crystal & case & functional & shortest O-Rh distance (adsorbate O, surface Rh) [angstrom] & r_max(C–H), adsorbate-internal bonds [angstrom] & internal C-C bond length of the adsorbate [angstrom] & adsorbate C–O bond length [angstrom] & adsorbate O–H bond length [angstrom] \\
\hline
CH₃CH₂OH on the hfac-covered Rh(111) surface (1.3 hfac nm⁻²) & 1.57 nm² cell, hfac: hexafluoroacetylacetonate & rev-vdW-DF2 & 2.15 & 1.11 & 1.51 & 1.46 & 1.00 \\